Calculated properties

compound  theory  remark  ΔE_diss(0 K) [eV]
the gas-phase dissociation InHFCl → InHF + Cl  CCSD(T)//ωB97X-D3(BJ)  not checked against measurements  3.91